DFT results

When the band of the free S-H stretch of hydrogen-bonded SH2 bonded to Zn (one mode per cell) at the reacting site after the step S-H* + HfCl4 → S-HfCl3* + HCl on ZnS(110) (B3 structure) with a partially dissociated H2S layer (1:1 with surface Zn, one-third present as SH + H) (1.2 nm² cell) is calculated with DFT-PBEsol (remark: the product may have lower forms), the harmonic frequency is 2450 1/cm.
We ran DD-PBE0 on HSE06 geometries on a complex of a Hf-for-Al substitution and a C-for-O substitution in α-alumina (charge 0, spin 1/2, about C1 symmetry, nucleus: Hf with 5 O at 1.99 to 2.15 Å and 1 C at 2.05 Å, part of the defect, 2.05 Å from the atom with the most spin) (remark: the isotropic part lacks core polarization) and found that its isotropic hyperfine coupling constant of ¹⁷⁷Hf is 217 MHz and its ¹⁷⁷Hf dipolar HFC A_dip (A∥ = A_iso + 2A_dip) is 19.8 MHz.